Formula & System & Method & Remark & Result \\
\hline
amorphous SiO$_{2}$ slab with 4.1 Si-bound CH$_{3}$ groups per nm² of surface & etch step (*O)2Si(CH3)2 + HCl(g) → (*O)SiCl(CH3)2 + *OH (HCl breaking the Si-O back bond), Si center, neighbors before reaction O (1.64 Å), O (1.65 Å), C (1.84 Å) and C (1.85 Å), scission of the 1.65 Å bond, 1.45 nm² cell & r²SCAN+rVV10 & this method missed its lab check on barriers; may include the release of crowding strain; one patch of a glass that a learned potential made; one site of one small amorphous model & intrinsic activation barrier (referenced to the adsorbed reactants) 1.38 eV; barrier height relative to the separated reactants 1.06 eV; reverse activation barrier 0.69 eV \\
H-capped silicon (100)-(2×1) surface, one H on each atom of the dimers & reaction Si-H* + Mo(C6H6)2 → Si-Mo(C6H6)(C6H6·H)*, lateral cell area: 1.18 nm² & HSE06-D3(BJ)//r²SCAN+rVV10 & r2SCAN+rVV10 missed its lab check on barriers; a lower path may exist & ΔE‡ (from the adsorbed state) 2.17 eV \\